Computed values

According to rMS-RPBEl, Mn$_{3}$N$_{2}$ (I4/mmm) (remark: not the ground state) has a net magnetization of 1.50 μB per atom.

At the PBEsol+SOC level, VPd$_{3}$ (P6$_{3}$/mmc) shows a net magnetization of 0.27 μB per atom.

According to rVV10, OsS2Cl12 (C2/m) has a net magnetization of 0.13 μB per atom.

At the rev-vdW-DF2 level, VP$_{2}$S$_{6}$ (R3) shows a net magnetization of 0.11 μB per atom.